First-principles data

- 3R-MoS2, Rh_Mo: DD-RSH-CAM distance from the Rh atom to its nearest neighbour, S (charge +1) 2.31 Å, displacement of the Rh atom from the lattice site (charge +1) 0.27 Å, distance from the Rh atom to its nearest neighbour, S (charge 0) 2.26 Å, displacement of the Rh atom from the lattice site (charge 0) 0.49 Å, distance from the Rh atom to its nearest neighbour, S (charge -1) 2.26 Å, displacement of the Rh atom from the lattice site (charge -1) 0.58 Å